| Compound | System | Functional | Remark | Reaction energy of the ligand's uptake [eV] |
|---|---|---|---|---|
| clean NiO(100) surface | reaction NiCl2* + TMEDA(g) → NiCl2(TMEDA)* (TMEDA = tetramethylethylenediamine) at a top Ni atom (originally bonded to 5 O), periodic surface cell, 1.38 nm² in area | r2SCAN+rVV10 | not checked against measurements | -1.72 |
| bare anatase TiO2(101) | reaction Ti(CF3COO)2* + CF3COOH(g) → Ti(CF3COO)3* + H* (on O) at a top Ti atom (originally bonded to 5 O), 1.55 nm² cell | RPBE//r2SCAN+rVV10 | not checked against measurements; a state may be metastable | 0.35 |
| SnF4(001) | reaction Sn(CF3COO)2* + F* + CF3COOH(g) → Sn(CF3COO)3* + HF(g) at a top Sn atom (originally bonded to 6 F), 1.65 nm² cell | RPBE//r2SCAN+rVV10 | not checked against measurements; a state may be metastable | 0.85 |
| AgCl(100) | reaction Ag(CO)* + CO(g) → Ag(CO)2* at a top Ag atom (originally bonded to 4 Cl), 1.81 nm² cell | ωB97M-V//r2SCAN+rVV10 | not checked against measurements; a state may be metastable; the whole slab distorted, so it may not be the real surface | 0.11 |
| fluorinated α-Al₂O₃(0001) with 15.3×10¹⁴ F/cm² | reaction Al(SCH3)2* + F* + CH3SH(g) → Al(SCH3)3* + HF(g) at a top Al atom (originally bonded to 3 O and 3 F), periodic surface cell, 1.37 nm² in area | HSE06-D3(BJ)//r2SCAN+rVV10 | not checked against measurements; a state may be metastable | 1.87 |
| α-AlF₃(011̄2) with a single AlF₃ ad-unit | reaction Al(N2H4)* + N2H4(g) → Al(N2H4)2* at the added Al atom (originally bonded to 5 F), periodic surface cell, 1.92 nm² in area | RPBE//r2SCAN+rVV10 | not checked against measurements; a state may be metastable | -1.41 |
| fluorinated (110)-oriented rutile SnO₂ with a surface fluorine concentration of 9.3 atoms nm⁻² | reaction Sn(Me2amd)2* + F* + H(Me2amd)(g) → Sn(Me2amd)3* + HF(g) (Me2amd = N,N'-dimethylacetamidinate) at a top Sn atom (originally bonded to 5 O and 1 F), periodic surface cell, 1.29 nm² in area | r2SCAN+rVV10 | not checked against measurements; a state may be metastable; crowded by its periodic images; sensitive to the slab's thickness | 1.93 |
| 5-coordinated surface site of FeF₃ (011̄2) | reaction Fe(CH3)* + F* + Al(CH3)3(g) → Fe(CH3)2* + AlF(CH3)2(g) at a top Fe atom (originally bonded to 5 F), periodic surface cell, 1.33 nm² in area | rev-vdW-DF2//r2SCAN+rVV10 | not checked against measurements; a state may be metastable; its electronic state is in doubt | -0.36 |